SnPt5Sb (P4/mmm, No. 123), V_{Pt}^0 (12-fold site), 28-atom supercell, referenced to the pure elements by r2SCAN → formation energy -0.03 eV
BiYO3 (R-3, No. 148) by MS0 → V/N 15.6 Å3/atom
CrAuTe2 (R-3m, No. 166), (11-20) surface plane, t_film = 7.9 Å by r2SCAN+rVV10 → net magnetization 0.75 μB/atom
Ruddlesden-Popper ZrBa2O4 (I4/mmm, No. 139), Gd_{Ba}, substitution level 1/10 by PBEsol → computed largest energy gap near the Fermi level 3.098 eV, computed HOMO-LUMO gap 0.000 eV